With WC, we obtain for Ru4CoPtNi2 in P4/mmm a density of states N(E) averaged over approximately E$_F$ ± 0.2 eV of 1.371 states/eV per atom, a DOS spin polarization near E$_F$ of -7.26 % and a largest single-site spin moment (m$_{max}$) of 1.255 μB.